DFT results

B4 Cr1 Fe1 [P-6m2]; PW91; DOS within ~0.2 eV of EF 0.477 states/eV per atom
Ag1 Ce1 Cu1 Ge2 [I-4m2], +1% biaxial strain in the (001) plane; DFT (r2SCAN) (remark: doubtful); DOS within ~0.2 eV of EF 1.046 states/eV per atom; spin polarization near EF 74.48 %
In2B2P3As [Pmm2], -1.5% biaxial strain in the (100) plane; DFT (PBEsol); DOS within ~0.2 eV of EF 0.052 states/eV per atom; elastic strain energy 5.179 meV per atom; average in-plane normal stress (+ tensile, − compressive) -3.127 GPa
MoVN2 [P4/mmm], on the lattice of NbVN2; DFT (PBE); DOS within ~0.2 eV of EF 0.865 states/eV per atom; mean Fermi speed 3.450 10⁵ m/s; spin polarization near EF 15.97 %; largest on-site spin moment 1.044 Bohr magnetons
IrNiSi2 [Pmn21], +1.5% shear strain between [100] and [001]; DFT (PBEsol); DOS within ~0.2 eV of EF 0.174 states/eV per atom; elastic strain energy 1.097 meV per atom; shear stress τ 1.780 GPa
Li2Zn2AlSb [R3m], +2% uniaxial strain along [0001]; rev-vdW-DF2; DOS within ~0.2 eV of EF 0.281 states/eV per atom
Cr1 Hf2 N5 Nb2 [I4/mmm], -1.2% biaxial strain in the (001) plane; DFT-LDA; DOS within ~0.2 eV of EF 0.438 states/eV per atom; spin polarization near EF 13.40 %; largest on-site spin moment 2.076 Bohr magnetons
Ag3Cu3Sn2 [Pmm2], -1% biaxial strain in the (100) plane; DFT (PBEsol); DOS within ~0.2 eV of EF 0.265 states/eV per atom; elastic strain energy 1.348 meV per atom; average in-plane normal stress (+ tensile, − compressive) -1.341 GPa